DFT results

TiAl2Cl8 (space group C2/c), neutral Al vacancy, 44-atom cell; vdW-DF2; net spin moment of the cell: 5 μB; largest spin moment on one atom: 1.673 μB
As4 Be1 Ge2 Zn1 (space group I-4, no. 82), point defect In_Ge (site 1 of 2), dopant: In, 10%; r2SCAN; lattice constant a: 5.551 Å; lattice constant c: 11.07 Å; mean distance from the doped site to its 4 nearest neighbours: 2.601 Å; change in volume per atom: 0.981 %
Sr2NiF6 (space group P-3m1); rev-vdW-DF2+SOC; calculated band gap: 1.69 eV
Ag3 In1 O8 P2 (space group C2/m, no. 12); r2SCAN; mean electron effective mass: 0.46 electron masses